Computed values

| Crystal | Space group | Functional | Result |
|---|---|---|---|
| KCaSbS4 | P21/m, monoclinic | r2SCAN+rVV10 | average Bader volume of K 21.6 Å3; average Bader volume of Ca 14.1 Å3; average Bader volume of Sb 17.8 Å3; average Bader volume of S 34.3 Å3 |
| FrTlS | Pnma, orthorhombic | r2SCAN+rVV10 | average Bader volume of Fr 42.1 Å3; average Bader volume of Tl 34.5 Å3; average Bader volume of S 32.5 Å3 |
| MnH2C6O4S | C2/c, monoclinic | r2SCAN+rVV10 | average Bader volume of Mn 9.9 Å3; average Bader volume of H 6.7 Å3; average Bader volume of C 8.7 Å3; average Bader volume of O 14.4 Å3; average Bader volume of S 27.7 Å3 |
| TlPbCeBr6 | P-31c, trigonal | r2SCAN+U | average Bader volume of Tl 34.9 Å3; average Bader volume of Pb 25.6 Å3; average Bader volume of Ce 21.2 Å3; average Bader volume of Br 43.9 Å3 |
| Ba8Au2S | C2/m, monoclinic | DFT-r2SCAN | average Bader volume of Ba 53.0 Å3; average Bader volume of Au 51.3 Å3; average Bader volume of S 36.7 Å3 |
| Sr2CaLaO4 | P2/m, monoclinic | DFT-r2SCAN | average Bader volume of Sr 17.1 Å3; average Bader volume of Ca 12.5 Å3; average Bader volume of La 20.2 Å3; average Bader volume of O 15.9 Å3 |
| W5Sb4 | I4/m, tetragonal | DFT-r2SCAN | average Bader volume of W 17.0 Å3; average Bader volume of Sb 23.6 Å3 |
| Ti6C3P | P21/m, monoclinic | DFT-r2SCAN | average Bader volume of Ti 10.2 Å3; average Bader volume of C 14.4 Å3; average Bader volume of P 19.9 Å3 |
| LaPd2Au | P4/mmm, tetragonal | DFT-r2SCAN | average Bader volume of La 18.4 Å3; average Bader volume of Pd 19.0 Å3; average Bader volume of Au 21.9 Å3 |
| RaEu2F8 | C2/m, monoclinic | DFT-r2SCAN | average Bader volume of Ra 26.4 Å3; average Bader volume of Eu 14.2 Å3; average Bader volume of F 14.0 Å3 |
| HoBi2O4Br | P4/mmm, tetragonal | DFT-r2SCAN | average Bader volume of Ho 12.7 Å3; average Bader volume of Bi 20.1 Å3; average Bader volume of O 13.2 Å3; average Bader volume of Br 32.7 Å3 |
| TmPdZn | Pnma, orthorhombic | DFT-r2SCAN | average Bader volume of Tm 15.6 Å3; average Bader volume of Pd 23.8 Å3; average Bader volume of Zn 16.4 Å3 |
| NaBa4F10 | C2/m, monoclinic | DFT-r2SCAN | average Bader volume of Na 8.3 Å3; average Bader volume of Ba 24.3 Å3; average Bader volume of F 16.6 Å3 |
| Ba2Mg2Ag | C2/c, monoclinic | DFT-r2SCAN | average Bader volume of Ba 35.8 Å3; average Bader volume of Mg 27.4 Å3; average Bader volume of Ag 50.7 Å3 |
| SrCuIrO6 | C2, monoclinic | DFT-r2SCAN | average Bader volume of Sr 17.5 Å3; average Bader volume of Cu 8.2 Å3; average Bader volume of Ir 10.4 Å3; average Bader volume of O 14.3 Å3 |
| Ti2TaIr | P42/mmc, tetragonal | DFT-r2SCAN | average Bader volume of Ti 11.2 Å3; average Bader volume of Ta 16.0 Å3; average Bader volume of Ir 26.1 Å3 |